Task: estimate the RPBE result for Mg diffusion along the Σ19 (331)[1-10] symmetric tilt grain boundary in fcc Al (remark: the same calculation in r2SCAN missed its lab check).
Answer: activation energy including any defect formation (along [1-10]) 0.93 eV and activation energy including any defect formation (along [11-6]) 1.16 eV

Q: What does RPBE give for N diffusion along the Σ11 (113)[1-10] symmetric tilt grain boundary in fcc Au (remark: the same calculation in r2SCAN missed its lab check)?
A: The activation energy including any defect formation (along [1-10]) is 0.54 eV, the activation energy including any defect formation (along [33-2]) is 0.65 eV, the activation energy in the easiest direction minus the bulk's is -0.11 eV and the activation energy in the easiest direction minus the bulk's, plus the segregation energy is -0.37 eV.